With DFT (PBEsol), we obtain for ScInN2 in P-6m2 (+3.6% uniaxial strain along [0001], other dimensions held) a lowest ω_opt(Γ) (< 0 if imaginary) of -113.8 1/cm.
With rev-vdW-DF2, we obtain for FeZnTe2 (iron zinc telluride) in P-4m2 (+3.6% biaxial strain in (001), no Poisson relaxation) a maximum atom-resolved spin moment of 2.815 μ_B, an energy relative to the unstrained structure of 10.35 meV/atom and an average in-plane stress (tensile positive) of 1.757 GPa.
Calculations on PbPdS2 in Imma (at 2 GPa) with DFT (r2SCAN) yield a computed smallest valence-to-conduction band gap at the same k-point of 0.500 eV.
With DFT (r2SCAN), we obtain for a sheet of TaRhTe4 an E_vac − EF of 4.60 eV.